DFT results

Calculations on Al-site Gd (GdAl) in Al₃YN₄ [Cm, monoclinic] (an ordered alloy, on the 2a site with 4 N neighbours at a mean 1.96 Å) with r2SCAN yield a QTAIM charge of the Gd atom with the defect in the 0 charge state of 1.88 e.